First-principles data

We ran RPBE//rev-vdW-DF2 on H2O adsorbed on Ir(211) precovered with hexafluoroacetylacetonate at 1.6 per nm² (1.82 nm² cell, hfac: hexafluoroacetylacetonate) (remark: the same calculation in rev-vdW-DF2 missed its lab check on clean surfaces; the clean surface's cell may differ in width) and found that its change in adsorption energy from the clean surface (positive if weaker) is -0.04 eV.

When C2H5 adsorbate on Ru(0001) predosed with 1.3 cod per square nanometre (1.59 nm² cell, cod: 1,5-cyclooctadiene) is calculated with RPBE//rev-vdW-DF2 (remark: the same calculation in rev-vdW-DF2 missed its lab check on clean surfaces; the clean surface's cell may differ in width), the change in adsorption energy from the clean surface (positive if weaker) is 0.28 eV.

We ran rev-vdW-DF2 on N_ad on the Si-terminated NbSi2(10-12) slab already carrying 3.9 Cl adatoms per nm² (slab area 1.53 × 10⁻¹⁴ cm² per cell) (remark: this method missed its lab check on clean surfaces; the surface itself rearranges) and found that its change in adsorption energy from the clean surface (positive if weaker) is -0.10 eV.

We ran rev-vdW-DF2 on SiH2I on PF3-covered, Si-terminated Mo3Si(110) (PF3 coverage 3.7 nm⁻²) (slab area 1.35 × 10⁻¹⁴ cm² per cell) (remark: this method missed its lab check on clean surfaces; an adsorbed state may be short-lived) and found that its change in adsorption energy from the clean surface (positive if weaker) is 0.34 eV.

When Si3H8 adsorbed on Co/Si-terminated CoSi(100) precovered with 1.9 (Cp) per nm² (1.56 nm² cell) is calculated with r²SCAN+rVV10//rev-vdW-DF2 (remark: the same calculation in rev-vdW-DF2 missed its lab check on clean surfaces; an adsorbate has partly split; an adsorbed state may be short-lived; it may split as it lands; the slab's lower magnetic state isn't used; the clean surface's cell may differ in width), the change in adsorption energy from the clean surface (positive if weaker) is 0.39 eV.

We ran RPBE//rev-vdW-DF2 on SiH3Cl adsorbed on Ni/Si-terminated NiSi(111) precovered with 1.9 (EtCp) per nm² (1.54 nm² cell) (remark: the same calculation in rev-vdW-DF2 missed its lab check on clean surfaces; an adsorbed state may be short-lived; the clean surface's cell may differ in width; it binds differently on the clean surface) and found that its change in adsorption energy from the clean surface (positive if weaker) is 0.13 eV.

When MoCp(CO)2(NO) adsorbed on Mo(321) precovered with 10.8 H per nm² (1.67 nm² cell) is calculated with optB88-vdW//rev-vdW-DF2 (remark: the same calculation in rev-vdW-DF2 missed its lab check on clean surfaces; an adsorbed state may be short-lived; it may split as it lands), the change in adsorption energy from the clean surface (positive if weaker) is 1.67 eV.